First-principles data

- Sn<sub>6</sub>TeSe<sub>5</sub> (space group C2/m): r2SCAN+rVV10 Im ε<sub>inter</sub> at ħω = 3 eV 19, Im ε<sub>inter</sub> at ħω = 5 eV 3.8
- ZrTiAuN (space group Cmcm): r2SCAN Im ε<sub>inter</sub> at ħω = 3 eV 12, Im ε<sub>inter</sub> at ħω = 5 eV 7.4
- τ-Ni<sub>20</sub>Al<sub>3</sub>B<sub>6</sub>: r2SCAN Im ε<sub>inter</sub> at ħω = 0.5 eV 73, Im ε<sub>inter</sub> at ħω = 0.75 eV 92, Im ε<sub>inter</sub> at ħω = 1 eV 50, Im ε<sub>inter</sub> at ħω = 1.25 eV 33, Im ε<sub>inter</sub> at ħω = 1.5 eV 25, Im ε<sub>inter</sub> at ħω = 2 eV 18
- Zr<sub>2</sub>Ru<sub>5</sub>B<sub>2</sub>Sb (space group P4/mbm): r2SCAN Im ε<sub>inter</sub> at ħω = 0.5 eV 14, Im ε<sub>inter</sub> at ħω = 0.75 eV 11, Im ε<sub>inter</sub> at ħω = 1 eV 14, Im ε<sub>inter</sub> at ħω = 1.25 eV 14, Im ε<sub>inter</sub> at ħω = 1.5 eV 16, Im ε<sub>inter</sub> at ħω = 2 eV 22